- hexagonal UPdSn(10-10) surface (P6_3/mmc), 4.3 Å thick film: PBEsol+D3(BJ) WF 4.60 eV
- monoclinic In6GaSn2(100) surface (C2/m), 12.4 Å thick film: optB88-vdW WF 4.25 eV